Calculated properties

## ZrPtS2Se2 in P3m1, No. 156, constrained to the TiPtS2Se2 lattice
QSGW results
calculated E_gap: 0.7 eV

## Be2Mg2Se3S in Cm
PBEsol results
remark: doubtful
directionally averaged hole effective mass (harmonic mean): 0.499 m₀

## Cr2GaB in P63/mmc, No. 194
PBEsol results
volume: 11 Å3/atom

## Na2CoO2 in R-3m, No. 166
vdW-DF-cx results
remark: doubtful: it includes the strain energy of another functional's geometry
formation enthalpy: -1.0 eV/atom

## RbAu in Fm-3m
HSE06 results
crystal density: 5.149 g/cm3
average nearest-neighbour interatomic distance: 3.571 Å
cell length a: 7.142 Å
Rb-site bond length averaged over the 6 nearest neighbours: 3.571 Å
lab value: RbAu (CsCl type, Pm-3m): density = 6.78 g/cm³

## HfMo4 in R-3m, No. 166
MGGAC results
density of electronic states g(E) within roughly 0.2 eV on either side of the Fermi level: 0.480 states/eV per atom

## MgCN2 in P63/mmc, No. 194
MACE-MPA-0 (machine-learned potential) results
volume: 11 Å3/atom

## Sn3Pb5O12 in P1, -0.5% biaxial strain in the (001) plane
r²SCAN results
remark: doubtful: the cell may not be fully relaxed
static ε_r: 24